First-principles data

a film of ilmenite-type CaSnO₃(0001) on tetragonal Bi₂OS₂(001) was studied in r²SCAN+rVV10, where its work of interfacial separation equals 0.41 J m-2, its shortest distance across the interface equals 2.94 angstrom and its interface dipole Δ equals -0.78 eV. the TaC(001)/Au(111) interface was studied in r²SCAN+rVV10, where its work of separation (WoS) equals 1.80 J m-2, its min(W_sep, 2γ_metal) equals 1.80 J m-2 and its equilibrium interfacial distance d_0 equals 2.70 angstrom. Within r²SCAN+rVV10, a film of cubic YPd₃(111) on hexagonal BN(0001) (remark: this method failed a lab check: work of separation) is found to have a work of interfacial separation of 0.54 J m-2. Within r²SCAN+rVV10, a film of tetragonal PtS(110) on tetragonal CdZnTe₂(001) [zincblende (100)] is found to have a work of interfacial separation of 1.02 J m-2, a shortest distance across the interface of 2.33 angstrom and an interface dipole Δ of 0.94 eV. Pm-3m YbHg(111) on P-3m1 MgAl2C2(0001) was studied in r²SCAN+rVV10 (remark: this method failed a lab check: work of separation), where its work of interfacial separation equals 1.29 J m-2. Within r²SCAN+rVV10, double-layer CdI₂ is found to have an interlayer separation energy of 0.193 J m-2, an interlayer shear force constant per unit area of 8.2 GPa/nm and a vertical distance between the layers' facing surface atoms of 3.475 angstrom. Ni(001) on Ru-ended RuSi(111) (caesium chloride structure) was studied in r²SCAN+rVV10 (remark: this method failed its lab check), where its work of separation (WoS) equals 3.85 J m-2, its min(W_sep, 2γ_metal) equals 3.85 J m-2 and its contact angle (CA) equals 71 °. the SrVO₃(110)/Cu(001) interface was studied in r²SCAN+rVV10, where its work of separation (WoS) equals 1.14 J m-2, its min(W_sep, 2γ_metal) equals 1.14 J m-2, its contact angle (CA) equals 116 ° and its equilibrium interfacial distance d_0 equals 1.58 angstrom. a film of tetragonal FePt(001) on hexagonal Nd(0001) was studied in r²SCAN+rVV10, where its work of interfacial separation equals 3.73 J m-2, its shortest distance across the interface equals 2.72 angstrom and its contact potential difference Φ(FePt) − Φ(Nd) equals 1.78 eV. a film of cubic LuPd(110) on β-WP₂(010) was studied in r²SCAN+rVV10, where its work of interfacial separation equals 2.18 J m-2, its shortest distance across the interface equals 2.37 angstrom and its contact potential difference Φ(LuPd) − Φ(WP₂) equals -1.49 eV. Within r²SCAN+rVV10, a film of cubic SnTe(110) on cubic ZrO₂(110) is found to have a work of interfacial separation of 0.78 J m-2, a shortest distance across the interface of 2.09 angstrom and an interface dipole Δ of 1.95 eV. a film of trigonal HfS₂(0001) on rhombohedral CdCN₂(11-20) was studied in r²SCAN+rVV10, where its work of interfacial separation equals 0.35 J m-2, its shortest distance across the interface equals 2.79 angstrom and its interface dipole Δ equals 0.27 eV. a film of tetragonal CuAlS₂(101) on orthorhombic Ca₂SiO₄(010) was studied in r²SCAN+rVV10, where its work of interfacial separation equals 1.79 J m-2, its shortest distance across the interface equals 1.76 angstrom and its interface dipole Δ equals 2.89 eV. C2/c Bi2Se3O10(110) on P-4m2 Ga2AsP(100) [zincblende (110)] was studied in r²SCAN+rVV10, where its work of interfacial separation equals 0.48 J m-2, its shortest distance across the interface equals 1.95 angstrom and its interface dipole Δ equals 0.04 eV. Fm-3m Al(100) on Pnnm In4Te3(010) was studied in r²SCAN+rVV10 (remark: this method failed a lab check: work of separation), where its work of interfacial separation equals 0.39 J m-2. a film of hexagonal Re(0001) on monoclinic V₂O₅(001) was studied in r²SCAN+rVV10 (remark: this method failed a lab check: work of separation), where its work of interfacial separation equals 2.06 J m-2.